First-principles data

PET-MAD-S 1.6 (machine-learned potential) run on MgInSiN3 (Cc) finished: Debye temperature from elastic constants = 619.3 K
vdW-DF2 run on tI32-BaGe₃, Sr atom occupying a Ba lattice site (12-fold site), 1 in 8 (remark: doubtful: it includes the strain energy of another functional's geometry) finished: ΔE_sub = 0.11 eV
r2SCAN+rVV10 run on rubidium lithium chromium bromide Rb₂LiCrBr₆ (P-3m1), (10-10) surface, 12.6 Å film finished: electron affinity (EA) = 3.78 eV
DFT (LDA) run on RbTlC2O6 (R-3), neutral Tl vacancy, 40-atom cell finished: total spin magnetic moment of the cell = 3 Bohr magnetons, maximum atom-resolved spin moment = 0.226 Bohr magnetons
DFT-HSE06 run on MnCu2Zn6 (C2/m), (001) surface, 11.3 Å film (remark: not the ground state) finished: near-Fermi-level density of states (DOS, window half-width ≈ 0.2 eV) = 0.305 states/eV per atom, maximum atom-resolved spin moment = 4.163 Bohr magnetons
PBEsol+DMFT run on silver lead manganese chloride Ag₂PbMnCl₆ (R-3), neutral vacant Cl site, 30-atom cell finished: largest persistent d-electron local moment in the paramagnet = 4.870 Bohr magnetons, largest equal-time local magnetic moment of any d shell = 4.883 Bohr magnetons
DFT-PBEsol run on intermetallic FeRh₆Pt (P4/mmm), Os atom occupying a Fe lattice site, 1 in 4 finished: ΔE_sub = 0.09 eV
r2SCAN+SOC run on Rh₂O₃(II) finished: calculated min. direct gap = 0.990 eV [measured: Rh2O3 (III, Pbca): band gap = 1.2 eV]